Calculated properties

| Compound | Space group | Functional | Result |
|---|---|---|---|
| CsRuIO6 | P312, #149 | DFT-r2SCAN | calculated E_gap 0.7 eV |
| K4ZrS4 (potassium zirconium sulfide) | P-1, #2 | r2SCAN+rVV10 | avg. Bader vol. (K) 22.7 Å^3; avg. Bader vol. (Zr) 15.3 Å^3; avg. Bader vol. (S) 42.2 Å^3 |
| Cr3MnRh4 | I4/mmm | DFT-r2SCAN | magnetic moment per atom 0.0 μB/atom |
| Ba2U3S8 | C2/m | r2SCAN+rVV10 | DOS-weighted average of E − E_F over occupied S 3p states -3.03 eV |
| PbMnPtO6 (lead manganese platinum oxide) | P-31c, #163 | DFT-r2SCAN | formation energy relative to the convex hull 43 meV per atom; E_coh 4.40 eV/atom; ρ 8.92 g/cm^3; formation energy per atom including spin-orbit coupling -1.185 eV/atom |
| K3Ce2ThSe6 (potassium cerium thorium selenide) | C2/m, #12 | r2SCAN+rVV10 | magnetic moment per atom 0.0 μB/atom |
| SrNi2P2 | I4/mmm | DFT-r2SCAN | DOS(E_F) 0.59 per eV per atom |
| Al2TeO6 | P321, #150 | r2SCAN shifted to the HSE06 gap | refractive index extrapolated to infinite wavelength 1.84; high-frequency dielectric constant 3.39; n at 589 nm 1.86; long-wavelength birefringence 0.064; birefringence at 589 nm 0.066; Abbe's number 56 |